Task: estimate the r²SCAN result for a Ga atom (bonded to 4 O; 3.74 Å from the defect) at interstitial H (charge -1; as H on metal; nearest metals Ga at 1.5 Å, Ga at 2.4 Å, Ga at 2.8 Å, Ga at 3.1 Å and Ga at 3.3 Å) in amorphous InGaZnO_x (In/Ga/Zn molar ratio 2/3/1) (remark: such values missed their lab check; a learned potential made the glass; usually not the lowest form at this charge; includes a lasting rearrangement of the glass; the sign means little, as η is near 1).
Answer: quadrupole coupling C_Q of ⁷¹Ga 13.0 MHz and field-gradient asymmetry η 0.91

Task: estimate the r2SCAN+rVV10 result for the reaction Hf-O + HF → Hf-F + H-O of one molecule with one Hf-O bond in amorphous-phase La2Hf2O7 (one reaction site chosen for a low transition state: 2.03 Å bond, attacked Hf 6-fold coordinated by O, leaving O linked to 1 Hf and 3 La, making angles of 87°, 95° and 96° with the bond) (remark: this method missed its lab check on reaction energies; a learned potential made the glass; other bonds change too; the search is unsure in glasses with a metal; the molecule falls apart with no barrier; the attacked bond doesn't fully break; the energy may include a settling of the glass).
Answer: reaction energy (from the free gas and the empty glass, negative if favourable) -1.49 eV

Q: What does HSE06 give for Ca on Al's site next to F on O's site in α-Al2O3 (R-3c) (charge +2, spin 1, about C1 symmetry, nucleus: Al with 6 O at 1.80 to 2.15 Å, 2.15 Å from the atom with the most spin) (remark: the isotropic part lacks core polarization)?
A: The principal ²⁷Al hyperfine value (smallest in size) is -11.7 MHz, the principal ²⁷Al hyperfine value (middle in size) is -12.4 MHz and the principal ²⁷Al hyperfine value (largest in size) is -12.7 MHz.

Q: What does harmonic transition-state theory on optB88-vdW//rev-vdW-DF2 give for the reaction Ir(C2H4)2(Cp)* → Ir(C2H4)(Cp)* + C2H4* on Ir(111) precovered with 7.4 O per nm² (lateral cell area: 1.61 nm²) (remark: the same calculation in rev-vdW-DF2 missed its lab check on clean surfaces' barriers; the barrier may be far too high, as the path may not begin at the reactant's lowest pose; DFT didn't follow the whole path; may be too fast, as any rise to the separated fragments isn't counted)?
A: The log10 of the forward rate constant in s⁻¹ (200 °C) is 1.5, the log10 of the forward rate constant in s⁻¹ (300 °C) is 3.7 and the log10 of the forward rate constant in s⁻¹ (400 °C) is 5.2.